Ag2SiF6 (C2/m) was studied in r2SCAN+rVV10, averaged at 300 K, where its mean hole effective mass m_h* equals 11.61 m_0.

Within r2SCAN+rVV10, averaged at 300 K, monoclinic CaLaMgTaO6 (P21, No. 4) is found to have a mean hole effective mass m_h* of 6.26 m_0.

orthorhombic SrLaAuS3 (Cmcm, No. 63) was studied in r2SCAN+rVV10, without spin-orbit coupling, averaged at 300 K, over all directions, where its mean hole effective mass m_h* equals 1.20 m_0.

trigonal CaZn4O5 (P3m1, No. 156) was studied in r2SCAN, averaged at 300 K, over all directions, where its mean hole effective mass m_h* equals 2.08 m_0.